Formula; Symmetry; Theory; Average Drude plasma frequency [eV]
tetragonal Sr5HgGe2; I4/mcm, no. 140; PBE, from the Fermi surface; 1.36